According to LAK on r2SCAN geometries, a Ga atom (bonded to 4 O; to 5 O without the defect; 2.02 Å from the defect) at an O vacancy holding one H (charge +1; as H on metal; the missing O was bonded to 1 In, 1 Ga and 2 Zn; nearest metals Ga at 2.0 Å, Zn at 2.2 Å, Zn at 2.4 Å, In at 3.0 Å and Ga at 3.1 Å) in InGaZnO4 with an amorphous structure (remark: such values missed their lab check; a learned potential made the glass) has a ⁷¹Ga NMR quadrupolar coupling parameter C_Q of 32.2 MHz.